Computed values

Calculations on the loss of one O atom from adsorbed HCHO to the Ir(100) surface, leaving CH$_{2}$* and O* with RPBE//rev-vdW-DF2 yield an activation energy from the adsorbed reactant of 0.75 eV and an apparent activation energy relative to the gas-phase reactant of 0.14 eV.

With optB88-vdW//rev-vdW-DF2, we obtain for the reaction Al(CH3CH(CH2)CH3)(acac)* → Al(CH3CH(CH2)CH3)* + acac* on Al-terminated NiAl(100) (acac: acetylacetonate) (remark: the same calculation in rev-vdW-DF2 missed its lab check) an activation energy from the adsorbed reactant of 0.99 eV.

With rev-vdW-DF2, we obtain for transfer of H from adsorbed Rh(Me-amd)(CO)$_{2}$ to the surface, giving Rh(CH$_{3}$NC(CH$_{3}$)NCH$_{2}$)(CO)$_{2}$* and H*, on Rh(111) carrying 6.4 CH$_{3}$ per nm² (1.57 nm² cell, Me-amd: N,N'-dimethylacetamidinate) (remark: this method missed its lab check on clean surfaces' barriers) an activation energy from the adsorbed reactant of 0.94 eV and a ΔE$_{TS}$ relative to the clean surface (gas-phase reference for both) of 1.30 eV.

With r²SCAN+rVV10//rev-vdW-DF2, we obtain for the reaction Ru(dmpd)2* → Ru(CH3C(CH)CHC(CH2)CH3)(dmpd)* + H* on Ru(0001) precovered with 5.0 O per nm² (1.59 nm² cell, dmpd: 2,4-dimethylpentadienyl) (remark: the same calculation in rev-vdW-DF2 missed its lab check on clean surfaces' barriers) an activation energy from the adsorbed reactant of 0.32 eV and a ΔE$_{TS}$ relative to the clean surface (gas-phase reference for both) of 0.29 eV.

Calculations on the reaction Mo(acac)3* → Mo(CH3C(O)CC(CH3)O)(acac)2* + H* on Mo(110) precovered with 24.0 B per nm² (1.75 nm² cell, acac: acetylacetonate) with optB88-vdW//rev-vdW-DF2 (remark: the same calculation in rev-vdW-DF2 missed its lab check on clean surfaces' barriers; the search may have missed a lower arrangement of the layer) yield an activation energy from the adsorbed reactant of 0.89 eV and an apparent activation energy relative to the gas-phase reactant of -1.42 eV.

Calculations on the reaction HfH(NH2)CpCl2* → HfH(NH2)CpCl* + Cl* on Hf/N-terminated HfN(100) with r²SCAN+rVV10//rev-vdW-DF2 (remark: the same calculation in rev-vdW-DF2 missed its lab check) yield an activation energy from the adsorbed reactant of 0.28 eV.